Crystal & Symmetry & Method & Bulk modulus [GPa] \\
\hline
CsTa₃O₆(SeO₃)₂ & #164 & DFT-r2SCAN & 56 \\
Fe₃O₄F₂ & #12 & r2SCAN+U & 158 \\
Mg₂SeBr₂ & #166 & r2SCAN+rVV10 & 29 \\
BiScCr₂O₆ & #146 & r2SCAN+U & 173 \\
TaVMn2 & P4/mmm & DFT-r2SCAN & 253 \\
V₂MoGe₆ & #21 & DFT-r2SCAN & 146 \\
Ba₂BiVO₆ & #36 & DFT-r2SCAN & 43 \\
SrRuSn₄ & #140 & DFT-r2SCAN & 52 \\